{"formula": "NbW₃S₃Se₅", "sg": "Cm, no. 8", "case": "neutral selenium vacancy defect (site 5 of 5), 24-site supercell", "xc": "vdW-DF-cx", "density of electronic states g(E) within roughly 0.4 eV on either side of the Fermi level [states/eV per atom]": 0.203}
{"formula": "hexagonal Mn₃Ge", "sg": "P6₃/mmc, no. 194", "case": "substitutional iridium on the germanium site, substituted fraction x = 1/6", "xc": "LDA", "density of electronic states g(E) within roughly 0.4 eV on either side of the Fermi level [states/eV per atom]": 1.544, "spin polarization around the Fermi energy [%]": 1.39, "total spin moment per cell [μB]": 37.16, "largest on-site spin moment [μB]": 2.216}
{"formula": "Cu₃In", "sg": "C2/m, no. 12", "case": "substitutional gallium on the indium site, substituted fraction x = 1/8", "xc": "LDA", "density of electronic states g(E) within roughly 0.4 eV on either side of the Fermi level [states/eV per atom]": 0.275}
{"formula": "Sr3Zn2Al7", "sg": "C2/m", "case": "neutral Sr vacancy (16-fold site), 36-atom cell", "xc": "HSE06", "density of electronic states g(E) within roughly 0.4 eV on either side of the Fermi level [states/eV per atom]": 0.317}